Formula  Symmetry  Functional  E_form [eV/atom]
Al₄Ni₁₅Nb  No. 123  r²SCAN  -0.40
Ga₃Co₂Ca  No. 191  r²SCAN  -0.26
Al₈Cu₄Th  No. 139  r²SCAN  -0.30
InLa₂Ge₂  No. 55  r²SCAN  -0.85
ordered ScIn₀.₅Al₀.₅  No. 139  r²SCAN  -0.50
CsAgBr6  P-1  r²SCAN+rVV10  -0.63
FrPaTe3  Pm-3m  r²SCAN+rVV10  -1.12
Al₂VTi₃  No. 65  r²SCAN  -0.32
Sn₂AuBa₂  No. 12  r²SCAN  -0.79
Ca2PuO4  Pbam  r²SCAN  -3.34
BiEuLi  No. 62  r²SCAN+rVV10  -0.97
In₂PtMg₆  No. 189  r²SCAN  -0.35